Computed values

compound, symmetry, system, theory, remark, result
Bi2InTe2Se2Cl, Cm, -, r2SCAN, doubtful: it relaxed to a cell whose proportions differ from the given one's by over 8%, longitudinal speed of sound in a polycrystal 2.396 km/s; transverse speed of sound in a polycrystal 1.232 km/s; elastic Debye temperature 130.6 K
ordered Hf0.5Zr0.5AuAl, Amm2, -, HSE06, "doubtful: the cells may differ in a second way, such as a distortion that only some of them made, so their differences needn't come from the stated change", density of states within about 0.4 eV of the Fermi level 0.225 states/eV per atom
RbMgSb, P4/nmm, -, LDA, -, bulk modulus 26 GPa
ordered Hg0.5Zn0.5S, Pmn21, -, LDA, -, transverse speed of sound in a polycrystal 1.909 km/s; elastic Debye temperature 228.9 K
AgAuCl4, C2/c, +1% biaxial strain in the (001) plane, r²SCAN+D3(BJ)-ATM+SOC, -, "energy relative to the unstrained cell 0.232 meV/atom; mean in-plane stress, positive in tension 0.143 GPa"
V3Rh5, Amm2, -, PET-MAD-S 1.6 (machine-learned potential), -, volume 13 Å³/atom
ordered Ga0.625Al0.375Sb, P3m1, -, r2SCAN, -, lowest optical phonon at the zone centre (negative if imaginary) 23.78 cm⁻¹; mean lattice thermal conductivity at 300 K 29.66 W/(m K); lattice thermal conductivity across the c axis at 300 K 33.49 W/(m K); lattice thermal conductivity along the c axis at 300 K 21.99 W/(m K); mean lattice thermal conductivity at 300 K with a single isotope of each element 30.25 W/(m K)
ordered Ba0.5Sr0.5NbO3, Fm-3m, -, AM05, without LO-TO splitting, top optical phonon 736 cm-1
silver thioaluminate (AgAlS2), P3m1, "+1% equibiaxial strain in (10-10), other strain components zero", PBEsol, -, lowest optical phonon at the zone centre (negative if imaginary) 39.05 cm⁻¹
Ti2W3CN4, P3m1, -, PET-OMat-S (machine-learned potential), -, shear modulus (Hill average) 202.3 GPa; Young's modulus (Hill average) 500.4 GPa; elastic constant C11 602.1 GPa; elastic constant C12 169.0 GPa; elastic constant C13 152.3 GPa; elastic constant C33 702.1 GPa
SrLaIr4Ge4, Cmmm, -, r²SCAN+SOC, -, density of states within about 0.2 eV of the Fermi level 0.338 states/eV per atom
AgCu, Pm-3m, -, OFR2, -, density of states within about 0.2 eV of the Fermi level 0.306 states/eV per atom